## HfZrO4 (No. 4), substitutional B on the O site (B_O), ordered alloy, 2a site coordinated by 2 Zr, 1 Hf and 1 O at an average distance of 2.21 Å
DD-RSH-CAM results
distance from the B atom to its nearest neighbour, O (charge -1): 1.55 Å
displacement of the B atom from the lattice site (charge -1): 1.06 Å
distance from the B atom to its nearest neighbour, Zr (charge -3): 2.11 Å
displacement of the B atom from the lattice site (charge -3): 0.39 Å